DFT results

the iridium germanide IrGe4 (P3121, No. 152) was studied in rMS-RPBEl, where its DOS near EF (about ±0.4 eV) equals 0.229 states/eV per atom.